DFT results

the asymmetric 96° grain boundary (1 -13 4)/(-1 5 5) in C49 ZrSi2 was studied in DFT (PBEsol) (remark: not checked against measurements), where its γGB equals 1.01 J/m2.
Within rev-vdW-DF2//r²SCAN+rVV10, tricarbonyl(trimethylenemethane)ruthenium adsorbed on a full inhibitor layer of CF3COOH (bound by CF3COOH + NH2* → C2O2F3* + NH3; 3.4 per nm²) on a-Si3N4 with an areal density of 4.3 per nm² for NH2 and 4.3 per nm² for NH (surface cell area 1.16 nm²) (remark: not checked against measurements; one patch of a glass that a learned potential made; the slab has a lower form) is found to have a molecular adsorption energy (negative if bound) of -0.41 eV.
an O vacancy with added 2 H near the interface of monoclinic HfO2(001) on amorphous SiO2 (1.5 Å into the monoclinic HfO2 from interface 1) was studied in HSE06 hybrid DFT (remark: one site in one model; the passivant doesn't stay bonded at the defect; its depth differs with its charge), where its spin-only total magnetic moment of the supercell, charge state +3 equals 1 Bohr magnetons and its largest Hirshfeld atomic magnetic moment, on Hf, in charge state +3 equals 0.34 Bohr magnetons.
Glide by [010] on the (001) slip plane of TaAl3 [#139] (cut between adjacent atomic planes with a spacing of 2.13 Å) was studied in PBEsol on r²SCAN geometries (remark: not checked against measurements), where its γus (normal relaxation only) equals 2494 mJ/m².
the gas-phase dissociative ionization e⁻ + InH2Et → InHEt⁺ + H + 2 e⁻ was studied in r²SCAN-D4//ωB97X-D3(BJ) (remark: not checked against measurements), where its thermodynamic threshold (T = 0 K) equals 9.10 eV.
Within r²SCAN+rVV10, Si_Ga at the 180° domain wall parallel to (10-10) in hexagonal wurtzite GaN (zigzag inversion domain wall IDB*, defect charge +1, one defect in every 99 Å² of wall plane, wall held planar throughout its motion) (remark: not checked against measurements) is found to have a domain-wall motion barrier without the defect, for the same wall area of 3.439 eV.
Within r²SCAN+rVV10, polar orthorhombic (Pca21) Hf0.5Zr0.5O2 ((011) film at 0% biaxial strain, one quasi-random Hf16Zr16O64 cell) is found to have an average volume per cation of 33.51 Å³, a mean polar shift of the anions from ideal fluorite positions of 0.288 Å and an in-plane film stress, averaged over the two in-plane directions (tensile > 0) of 0.1 GPa.
An isolated 0.67 nm thick (111) slab of Ir [#225] (thickness: 3 atomic layers, top-side adsorbate: ordered O at 7.8 atoms/nm², temperature: 300 K, transport direction: [10-1]) was studied in r2SCAN meta-GGA (remark: not checked against measurements; magnetic here, unlike the bulk, perhaps spuriously; functionals differ widely on its moments), where its ballistic-limit G/W (chemical potential shift Δμ = -0.2 eV) equals 12.8 G₀/nm, its ballistic-limit G/W (chemical potential shift Δμ = -0.1 eV) equals 13.1 G₀/nm, its ballistic-limit G/W (chemical potential shift Δμ = +0.1 eV) equals 12.2 G₀/nm and its ballistic-limit G/W (chemical potential shift Δμ = +0.2 eV) equals 12.2 G₀/nm.
the SiCl2(CH3)2 adsorbate on Ru(0001) was studied in r²SCAN+rVV10//rev-vdW-DF2 (remark: the same calculation in rev-vdW-DF2 missed its lab check on binding energies), where its harmonic ΔG_ads at 200 °C, 10 Pa equals 0.30 eV, its harmonic ΔG_ads at 300 °C, 10 Pa equals 0.55 eV and its harmonic ΔG_ads at 400 °C, 10 Pa equals 0.79 eV.
Diffusion of interstitial Ag in NiSi [#62] (cell setting with b < a < c) was studied in r2SCAN meta-GGA, where its Bader charge on Ag at the saddle point equals -0.39 e, its local magnetic moment on Ag in the transition state equals 0.0 Bohr magnetons, its relaxation volume at the saddle point equals 23.9 Å³, its nearest silver-silicon distance at the transition state equals 2.31 Å and its nearest silver-nickel distance at the transition state equals 2.37 Å.
Within PBE0-D3(BJ)//ωB97X-D3(BJ), dissociative ionization of gaseous CrF3 into CrF2 + F⁺ + 2 e⁻ by electron impact (remark: not checked against measurements) is found to have a thermodynamic threshold (T = 0 K) of 21.99 eV.
an isolated pair of neutral He and Li atoms (lowest electronic state found, head-on collision, by centre-of-mass energy) was studied in scalar-relativistic CCSD(T) (remark: not checked against measurements), where its r_min(E = 1 eV) equals 1.292 Å, its r_min(E = 3 eV) equals 1.026 Å, its r_min(E = 10 eV) equals 0.770 Å, its r_min(E = 30 eV) equals 0.542 Å, its r_min(E = 100 eV) equals 0.3038 Å and its r_min(E = 300 eV) equals 0.151 Å.